Within r²SCAN, Mg2ScNb3N6 in No. 12 is found to have a calculated electronic band gap of 0.00 eV.
Na2LiGaI4 in No. 10 was studied in HSE06, where its calculated electronic band gap equals 3.48 eV.
NaPb2AcSe4 in No. 139 was studied in HSE06, where its calculated electronic band gap equals 1.26 eV.
Cu2NiTi3S8 in No. 166 was studied in HSE06, where its calculated electronic band gap equals 0.13 eV.
Within HSE06, Nd5As4O12Cl3 in No. 13 (remark: 4f levels left out) is found to have a calculated electronic band gap of 4.99 eV.
Within r²SCAN, Y5AgZn2 in I4/mcm is found to have a calculated electronic band gap of 0.00 eV.
Within HSE06, Y2GeSe in R-3m is found to have a calculated electronic band gap of 0.00 eV.
Nb2NiGe in No. 11 was studied in r²SCAN, where its calculated electronic band gap equals 0.00 eV.
BiIrTe in P21/c was studied in HSE06, where its calculated electronic band gap equals 0.00 eV.
Eu2Ta2O7 in Cmcm was studied in r²SCAN, where its calculated electronic band gap equals 0.00 eV.
Within HSE06, BaZnMn2F8 in No. 10 is found to have a calculated electronic band gap of 4.74 eV.
Within r²SCAN, BaBe2As2 in I4/mmm is found to have a calculated electronic band gap of 0.41 eV.